{"compound": "orthorhombic TlCoO2", "space_group": "Cmc21", "method": "r²SCAN", "calculated electronic band gap [eV]": 0.32}
{"compound": "orthorhombic thallium nickelate (TlNiO3)", "space_group": "Pnma", "system": "(100) surface plane", "method": "r²SCAN", "E_vac − E_F [eV]": 6.12}
{"compound": "K2Ag4CdF16", "space_group": "P422", "method": "HSE06", "calculated electronic band gap [eV]": 3.74}
{"compound": "monoclinic InRuO4", "space_group": "P21/c", "method": "r²SCAN", "enthalpy of formation [eV atom⁻¹]": -1.38}
{"compound": "trigonal Si3As2S3", "space_group": "P-3m1", "method": "r²SCAN+rVV10", "net magnetic moment μ [Bohr magnetons per atom]": 0.00}
{"compound": "monoclinic Ni2Pd7Te", "space_group": "C2/m", "method": "r²SCAN", "enthalpy of formation [eV atom⁻¹]": -0.06}
{"compound": "tetragonal CoNiPd2Cu", "space_group": "I4mm", "method": "r²SCAN", "maximum on-site magnetic moment [Bohr magnetons]": 2.16, "μ_0M [T]": 0.58, "spin polarization ratio at the Fermi energy (absolute value) [%]": 61, "lowest energy among non-FM spin configurations, referenced to FM [meV per magnetic atom]": 4}
{"compound": "tetragonal Ni3Pd5Ag", "space_group": "I4mm", "method": "r²SCAN", "bulk elastic modulus [GPa]": 171}
{"compound": "hexagonal HfNbSe4", "space_group": "P63/mmc", "method": "r²SCAN+rVV10", "mass density [g/cm³]": 6.87, "energy relative to competing phases [meV per atom]": 38, "cohesive energy [eV atom⁻¹]": 5.28, "total density of states (TDOS) at E_F [per eV per atom]": 0.27}
{"compound": "orthorhombic RuSiO4", "space_group": "Cmcm", "method": "r²SCAN", "maximum on-site magnetic moment [Bohr magnetons]": 1.05, "μ_0M [T]": 0.00, "lowest energy among non-FM spin configurations, referenced to FM [meV per magnetic atom]": -17}
{"compound": "Sb2SiSe7", "space_group": "P21", "method": "r²SCAN+rVV10", "cell volume per atom [Å^3/atom]": 29.2}
{"compound": "MnRu2Se5", "space_group": "C2/m", "method": "r²SCAN+rVV10", "remark": "the magnetic order is undecided", "maximum on-site magnetic moment [Bohr magnetons]": 3.23, "μ_0M [T]": 0.22, "spin polarization ratio at the Fermi energy (absolute value) [%]": 84, "lowest energy among non-FM spin configurations, referenced to FM [meV per magnetic atom]": 3}